{"formula": "baddeleyite-type hafnium oxide", "case": "Al_{Hf} center, q = +1", "xc": "DFT (PBEsol)", "remark": "rough, as a distortion around the defect is nearly unstable", "stretching force constant between Al and O (the nearest O) [eV/Å²]": 10.1, "stretching force constant between Al and O (the 2nd nearest O) [eV/Å²]": 6.6, "stretching force constant between Al and O (the 3rd nearest O) [eV/Å²]": 6.8, "stretching force constant between Al and O (the 4th nearest O) [eV/Å²]": 3.6, "stretching force constant between Al and O (the 5th nearest O) [eV/Å²]": 0.7, "stretching force constant between Al and O (the 6th nearest O) [eV/Å²]": -3.3}